initially bare m-ZrO2(-111) after substitution of 0.8 O/nm² by 2 Cl per O removed, reaction O(surface) + 2 HCl(g) → 2 Cl(surface) + H2O(g), in-plane supercell area: 1.33 nm2 | rev-vdW-DF2//r2SCAN+rVV10 (remark: not checked against measurements) | mean reaction energy (from zero up to this coverage): -2.13 eV
Cu(100) + 1.0 Cl/nm² (adsorbed on the bare surface), reaction HCl(g) → Cl(surface) + 1/2 H2(g), in-plane supercell area: 1.01 nm2 | RPBE//r2SCAN+rVV10 (remark: r2SCAN+rVV10 missed its lab check) | mean reaction energy (from zero up to this coverage): -0.73 eV
initially bare TiN(100), after replacing 8.4 N per nm² by 2 O each, reaction N(surface) + O2(g) → 2 O(surface) + 1/2 N2(g), in-plane supercell area: 0.71 nm2 | rev-vdW-DF2//r2SCAN+rVV10 (remark: not checked against measurements; a rebuilt layer, which a real surface needn't reach) | mean reaction energy (from zero up to this coverage): -6.09 eV
hydroxylated MgO(111) with 13.1 bridging OH/nm², plus 8.7 adsorbed HF/nm², reaction HF(g) → HF(surface, split or whole), in-plane supercell area: 0.92 nm2 | HSE06//r2SCAN+rVV10 (remark: not checked against measurements; a rebuilt layer, which a real surface needn't reach) | mean reaction energy (from zero up to this coverage): -1.37 eV | mean reaction energy (from 6.6 per nm² up to this coverage): -1.38 eV
Ru(0001) + 4.0 F/nm² (adsorbed on the bare surface), reaction F(g) → F(surface), in-plane supercell area: 0.76 nm2 | rev-vdW-DF2//r2SCAN+rVV10 (remark: r2SCAN+rVV10 missed its lab check) | mean reaction energy (from zero up to this coverage): -4.27 eV
Al(111) + 14.5 S/nm² (adsorbed on the bare surface), reaction 1/2 S2(g) → S(surface), in-plane supercell area: 0.83 nm2 | rev-vdW-DF2//r2SCAN+rVV10 (remark: r2SCAN+rVV10 missed its lab check; a rebuilt layer, which a real surface needn't reach) | mean reaction energy (from zero up to this coverage): -2.59 eV | mean reaction energy (from 10.9 per nm² up to this coverage): -2.71 eV
otherwise clean, siloxane-terminated (0001) surface of α-quartz SiO2 at an adsorbed HCl coverage of 4.9 nm⁻², reaction HCl(g) → HCl(surface, split or whole), in-plane supercell area: 1.44 nm2 | HSE06//r2SCAN+rVV10 (remark: not checked against measurements; a rebuilt layer, which a real surface needn't reach) | mean reaction energy (from zero up to this coverage): -0.54 eV | mean reaction energy (from 3.5 per nm² up to this coverage): -0.58 eV
Si0.5Ge0.5(100) with 0.8 O atoms per nm² adsorbed onto its 2×1 phase of doubly H-occupied dimers (one H on each atom), reaction 1/2 O2(g) → O(surface), in-plane supercell area: 1.23 nm2 | rev-vdW-DF2//r2SCAN+rVV10 (remark: r2SCAN+rVV10 missed its lab check on metals; a rebuilt layer, which a real surface needn't reach; one random arrangement of the alloy) | mean reaction energy (from zero up to this coverage): -3.45 eV
Mo(100) + 1.3 S/nm² (adsorbed on the bare surface), reaction 1/2 S2(g) → S(surface), in-plane supercell area: 0.79 nm2 | RPBE//r2SCAN+rVV10 (remark: r2SCAN+rVV10 missed its lab check; a rebuilt layer, which a real surface needn't reach; r2SCAN+rVV10's magnetism here may be an artefact) | mean reaction energy (from zero up to this coverage): -3.67 eV
rearranged form of amorphous Si3N4 with F and NH, after replacing 0.9 N per nm² by 3 F each, reaction N(surface) + 3 HF(g) → 3 F(surface) + NH3(g), in-plane supercell area: 1.16 nm2 | r2SCAN+rVV10 (remark: not checked against measurements; its edge-sharing tetrahedra may be unusually reactive; one patch of a glass that a learned potential made) | mean reaction energy (from zero up to this coverage): -4.79 eV
S-covered RuAl(110) at a coverage of 8.0 S atoms/nm², starting from the clean surface, reaction H2S(g) → S(surface) + H2(g), in-plane supercell area: 1.00 nm2 | rev-vdW-DF2//r2SCAN+rVV10 (remark: r2SCAN+rVV10 missed its lab check; r2SCAN+rVV10's magnetism here may be an artefact) | mean reaction energy (from zero up to this coverage): -1.93 eV
initially clean α-Al2O3(0001) after 1:2 replacement of oxygen by chlorine (5.1 O nm⁻² replaced), reaction O(surface) + 2 HCl(g) → 2 Cl(surface) + H2O(g), in-plane supercell area: 1.37 nm2 | rev-vdW-DF2//r2SCAN+rVV10 (remark: not checked against measurements; a rebuilt layer, which a real surface needn't reach) | mean reaction energy (from zero up to this coverage): -0.85 eV | mean reaction energy (from 2.9 per nm² up to this coverage): -0.05 eV
initially bare Si(100), with buckled dimers (p(2×2)), after adsorbing 3.4 F per nm², reaction F(g) → F(surface), 1.18 nm² cell | HSE06//r2SCAN+rVV10 (remark: r2SCAN+rVV10 missed its lab check on metals) | mean reaction energy (from zero up to this coverage): -5.55 eV
2D MoS2 (one monolayer thick) after swapping 11.5 S atoms per square nanometre for Cl, reaction S(surface) + HCl(g) + 1/2 H2(g) → Cl(surface) + H2S(g), in-plane supercell area: 1.40 nm2 | r2SCAN+rVV10 (remark: not checked against measurements) | mean reaction energy (from zero up to this coverage): 1.04 eV | mean reaction energy (from 8.6 per nm² up to this coverage): 0.61 eV
initially bare GaAs(110), after adsorbing 8.9 Cl per nm², reaction 1/2 Cl2(g) → Cl(surface), 1.35 nm² cell | RPBE//r2SCAN+rVV10 (remark: r2SCAN+rVV10 missed its lab check on metals; a rebuilt layer, which a real surface needn't reach) | mean reaction energy (from zero up to this coverage): -1.43 eV | mean reaction energy (from 5.9 per nm² up to this coverage): -1.20 eV
(111) surface of cubic bixbyite In2O3, initially clean, after substitution of 2 F for each of 10.1 O atoms per nm², reaction O(surface) + 2 HF(g) → 2 F(surface) + H2O(g), in-plane supercell area: 1.78 nm2 | RPBE//r2SCAN+rVV10 (remark: not checked against measurements; a rebuilt layer, which a real surface needn't reach) | mean reaction energy (from zero up to this coverage): -0.83 eV | mean reaction energy (from 6.8 per nm² up to this coverage): -0.43 eV
Br-substituted hydroxylated hexagonal La2O3(0001) (rearranged OH termination, 10.0 OH replaced per nm²), reaction OH(surface) + 1/2 Br2(g) → Br(surface) + 1/2 O2(g) + 1/2 H2(g), in-plane supercell area: 1.20 nm2 | RPBE//r2SCAN+rVV10 (remark: not checked against measurements; a rebuilt layer, which a real surface needn't reach) | mean reaction energy (from zero up to this coverage): 1.04 eV
4H-SiC(0001), with one H on each top Si atom, after adsorbing 6.1 O per nm², reaction 1/2 O2(g) → O(surface), 0.98 nm² cell | rev-vdW-DF2//r2SCAN+rVV10 (remark: r2SCAN+rVV10 missed its lab check on metals; a rebuilt layer, which a real surface needn't reach; on the hexagonally stacked one of this polytype's two terraces; this coverage is unstable against its neighbours, or a lower structure was missed) | mean reaction energy (from zero up to this coverage): -3.65 eV | mean reaction energy (from 2.0 per nm² up to this coverage): -3.78 eV
F-covered AlN(10-10) at a coverage of 6.5 F atoms/nm², starting from the clean surface, reaction 1/2 F2(g) → F(surface), in-plane supercell area: 0.93 nm2 | HSE06//r2SCAN+rVV10 (remark: not checked against measurements; a rebuilt layer, which a real surface needn't reach) | mean reaction energy (from zero up to this coverage): -4.26 eV | mean reaction energy (from 4.3 per nm² up to this coverage): -4.55 eV
hydroxylated monoclinic HfO2(001), with 7.6 bridging OH per nm², after replacing 5.7 OH per nm² by Cl, reaction OH(surface) + HCl(g) → Cl(surface) + H2O(g), 1.05 nm² cell | rev-vdW-DF2//r2SCAN+rVV10 (remark: not checked against measurements) | mean reaction energy (from zero up to this coverage): 0.07 eV | mean reaction energy (from 3.8 per nm² up to this coverage): 0.20 eV
Ag(111) + 6.9 I/nm² (adsorbed on the bare surface), reaction HI(g) → I(surface) + 1/2 H2(g), in-plane supercell area: 0.86 nm2 | rev-vdW-DF2//r2SCAN+rVV10 (remark: r2SCAN+rVV10 missed its lab check; a rebuilt layer, which a real surface needn't reach) | mean reaction energy (from zero up to this coverage): -1.15 eV
F-covered GaN(10-10) at a coverage of 6.1 F atoms/nm², starting from the clean surface, reaction 1/2 F2(g) → F(surface), in-plane supercell area: 0.99 nm2 | RPBE//r2SCAN+rVV10 (remark: not checked against measurements; a rebuilt layer, which a real surface needn't reach) | mean reaction energy (from zero up to this coverage): -2.92 eV | mean reaction energy (from 2.0 per nm² up to this coverage): -3.11 eV
initially clean amorphous InGaZnO4 with 3.4 O atoms per nm² replaced by S, reaction O(surface) + 1/2 S2(g) → S(surface) + 1/2 O2(g), in-plane supercell area: 1.16 nm2 | RPBE//r2SCAN+rVV10 (remark: not checked against measurements; one patch of a glass that a learned potential made) | mean reaction energy (from zero up to this coverage): 0.49 eV
Pt(111) + 3.7 Br/nm² (adsorbed on the bare surface), reaction 1/2 Br2(g) → Br(surface), in-plane supercell area: 0.80 nm2 | RPBE//r2SCAN+rVV10 (remark: r2SCAN+rVV10 missed its lab check; r2SCAN+rVV10's magnetism here may be an artefact) | mean reaction energy (from zero up to this coverage): -0.85 eV | mean reaction energy (from 1.2 per nm² up to this coverage): -0.80 eV
initially clean NiSi(010) (Pnma setting, b the shortest axis) after adsorption of 14.2 H/nm², reaction 1/2 H2(g) → H(surface), in-plane supercell area: 1.13 nm2 | RPBE//r2SCAN+rVV10 (remark: not checked against measurements; a rebuilt layer, which a real surface needn't reach; the starting surface has a lower form) | mean reaction energy (from zero up to this coverage): -0.12 eV | mean reaction energy (from 10.6 per nm² up to this coverage): 0.08 eV
wurtzite ZnO(0001) hydroxylated with 5.6 bridging OH per nm², after adsorption of 7.4 HF per nm², reaction HF(g) → HF(surface, split or whole), in-plane supercell area: 1.08 nm2 | HSE06//r2SCAN+rVV10 (remark: not checked against measurements; a rebuilt layer, which a real surface needn't reach; the polar slab has an unscreened field) | mean reaction energy (from zero up to this coverage): -1.22 eV | mean reaction energy (from 5.6 per nm² up to this coverage): -0.51 eV
Ir(111) + 7.9 Cl/nm² (adsorbed on the bare surface), reaction HCl(g) → Cl(surface) + 1/2 H2(g), in-plane supercell area: 0.76 nm2 | rev-vdW-DF2//r2SCAN+rVV10 (remark: r2SCAN+rVV10 missed its lab check) | mean reaction energy (from zero up to this coverage): -0.76 eV
pristine rutile SnO2(110) after adsorption of 0.8 HCl/nm², reaction HCl(g) → HCl(surface, split or whole), in-plane supercell area: 1.29 nm2 | RPBE//r2SCAN+rVV10 (remark: not checked against measurements; sensitive to the slab's thickness) | mean reaction energy (from zero up to this coverage): -1.54 eV
hydroxyl-covered β-Ga2O3(010) (5.8 bridging and 5.8 terminal OH/nm²) after OH-to-F ligand exchange at 5.8 sites/nm², reaction OH(surface) + 1/2 F2(g) → F(surface) + 1/2 O2(g) + 1/2 H2(g), in-plane supercell area: 1.37 nm2 | RPBE//r2SCAN+rVV10 (remark: not checked against measurements) | mean reaction energy (from zero up to this coverage): -0.71 eV
initially bare bixbyite Y2O3(111), after replacing 6.2 O per nm² by 2 Cl each, reaction O(surface) + Cl2(g) → 2 Cl(surface) + 1/2 O2(g), 1.94 nm² cell | r2SCAN+rVV10 (remark: not checked against measurements; a rebuilt layer, which a real surface needn't reach) | mean reaction energy (from zero up to this coverage): -1.70 eV